DFT results

Ru(0001) with 1 ML of H in fcc sites, N atom (in C7H20NSi, which has no bond to the surface; bonded to H, 2 C and Si) of reacted SiMe3(NEt2) (turned into C7H20NSi (with H from the slab, with no bond to the surface)), at a coverage of 0.99/nm² by PBEsol ΔSCF on r²SCAN+rVV10 geometries (remark: its lab check passed, but had no case like this; other products may be lower; the hole is probably overscreened in this small cell; a charge-transfer final state, so the main line may lie higher) => BE(N 1s) relative to the Fermi edge with single-line experimental calibration 401.70 eV
bond scission of adsorbed CH2CCH that gives CHCCH* and H* on molybdenum (321) by rev-vdW-DF2 => C-H bond length in the transition state (breaking bond) 1.53 Å, magnitude of the imaginary frequency at the transition state in the rigid-slab approximation 938 cm^-1, net Bader charge of the adsorbate at the transition state -1.61 e, zero-point energy contribution to the forward activation barrier -0.15 eV
Pca2₁ Hf0.5Zr0.5O2 with 6.25% Sr on cation sites, compensated by vacancies on 3.12% of O sites, fully relaxed at zero stress, one Hf15Zr15Sr2O62 special quasirandom structure, uniform switching path that exchanges the polar and spacer layers by HSE06 on r²SCAN+rVV10 geometries => theoretical band gap (at the transition state) 5.35 eV
MgF2 (110) surface, reaction Mg(acac)* + F* + Hacac(g) → Mg(acac)2* + HF(g) at a top Mg atom (originally bonded to 5 F), 1.58 nm^2 surface supercell by RPBE//r²SCAN+rVV10 (remark: not checked against measurements; a state may be metastable) => ligand uptake energy (negative = exothermic) 1.34 eV